First-principles data

* HfSiTe (space group P4/nmm): r2SCAN line resistivity at 8 nm linewidth and 300 K (square cross-section, r2SCAN) 30.1 μΩ cm
* Hf2PdH2 (space group I4/mmm): PBEsol calculated Eg 0.00 eV